Calculated properties

rev-vdW-DF2 gives the CH2NH2* → CH2* + NH2* step on Al-terminated D0₂₃ ZrAl3(110) (remark: this method missed its lab check) an activation energy from the adsorbed reactant of 1.60 eV.

optB88-vdW//rev-vdW-DF2 predicts that the bond-breaking step RuOF4* → RuOF3* + F* on hydrogen-precovered ruthenium (0001), 11.8 H nm⁻² (periodic surface cell of 1.02 square nanometres) (remark: the same calculation in rev-vdW-DF2 missed its lab check on clean surfaces' barriers) has an activation energy from the adsorbed reactant of 0.07 eV, an apparent activation barrier, referenced to the gas-phase reactant of -3.05 eV and an E_TS(covered) − E_TS(clean), both relative to the gas phase of 1.39 eV.